Formula  Functional  Formation energy per atom [eV/atom]
matlockite-type CaFBr  PET-MAD-S 1.6 (machine-learned potential)  -3.39